Simulation summary

Crystal & Space group & Case & Theory & Empty surface states below conduction bottom [eV] & Tensile surface stress averaged over directions [N/m] \\
\hline
Ga₂SiTe & #122 & (101) facet, half a layer of Ga termination above Te & r2SCAN+rVV10 & 0.24 & 1.3 \\